DFT results

With r²SCAN, we obtain for a substitutional titanium impurity at the bismuth site in CaBi2O6 in #136 (1/8 substitution) an a-axis length of 4.993 angstrom, a lattice parameter c of 10.01 angstrom, a mean dopant-site bond length (CN = 6) of 1.989 angstrom and a lattice volume change on a per-atom basis of -1.759 %.
With PBEsol, we obtain for PtCo2CuAl4 in #139 a R at 589 nm of 41.46 %, a refractive index at 589 nm of 3.142, an imaginary part of the refractive index at 589 nm of 2.077, a refractive index at 193 nm of 1.694 and an imaginary part of the refractive index at 193 nm of 2.285.